When cubic Ti3Cu2O (P4132, No. 213) is calculated with r2SCAN+rVV10 (remark: doubtful: it includes the strain energy of another functional's geometry), the formation enthalpy is -1.06 eV per atom.

We ran r2SCAN on monoclinic CdGeAs2 (Cm, No. 8) and found that its DOS within ~0.4 eV of E_F is 0.253 states/eV per atom.